DFT results

crystal & symmetry & system & functional & remark & result \\
\hline
bare W(110) & - & reaction Hf(OtBu)4 → C16H35HfO4* + H* (by C-H scission; Hf(OtBu)4 = tetrakis(tert-butoxo)hafnium) at a full inhibitor layer of butanal (bound by butanal → C4H7O* + ½ H2; 4.0 per nm²), less one molecule per cell,, 1.48 nm² cell & rev-vdW-DF2//r2SCAN+rVV10 & not checked against measurements & transition-state energy relative to the separated reactants 0.13 eV; E$_a$ from the adsorbed state 1.08 eV; transition-state destabilization by the inhibitor (positive if raised), inhibited minus uninhibited surface at their respective best sites 2.36 eV; adsorbed-product state energy with respect to the isolated reactants -0.71 eV \\
2H-AlN & - & Ge substituting for Al (Ge$_{\mathrm{Al}}$), charge 0, spin 1/2, about Cs symmetry, nucleus: Al with 4 N at 1.86 to 1.90 Å, 3.17 Å from the atom with the most spin, mean of 2 alike & DD-PBE0 on HSE06 geometries & this charge is never the stable one; rough, as it's sensitive to the k-mesh; the isotropic part lacks core polarization & ²⁷Al isotropic hyperfine coupling constant 11.7 MHz; ²⁷Al anisotropic hyperfine constant b (A∥ = a + 2b) 1.29 MHz \\
CH3C(C)(CH3)NH2 adsorbed on Ru(0001) & - & - & r2SCAN+rVV10//rev-vdW-DF2 & the same calculation in rev-vdW-DF2 missed its lab check & formation energy relative to CH$_4$(g), NH$_3$(g) and H$_2$(g) 2.04 eV \\
InGaZnO4 & P2/m & interstitial F, Ga and Zn ordered in rows, charge +2, spin 3/2, about Cs symmetry, nucleus: O with 1 Ga at 1.90 Å and 2 Zn at 1.98 to 2.02 Å, 6.61 Å from the atom with the most spin, mean of 2 alike & r2SCAN on HSE06 geometries & - & eQV_zz/h at the ¹⁷O nucleus -4.45 MHz; local spin population from Voronoi analysis 0.314 electrons \\